First-principles data

When a surface N atom (bonded to 2 Si, and to Hf of the adsorbate; 1.4 Å below the adsorbate-free surface's top heavy atom) beside the adsorbed product of the step N-H* + Hf(OMe)4 → N-Hf(OMe)3* + MeOH on β-Si$_{3}$N$_{4}$(0001) (6.0 NH$_{2}$/nm², 6.0 NH/nm²) (adsorbed at an areal density of 0.67/nm²) is calculated with r2SCAN+rVV10 (remark: the product may have lower forms), the shortest N-Si bond distance is 1.68 angstrom, the maximum N–Si bond length is 1.69 angstrom and the N(surface)-Hf(adsorbate) bond distance is 2.17 angstrom.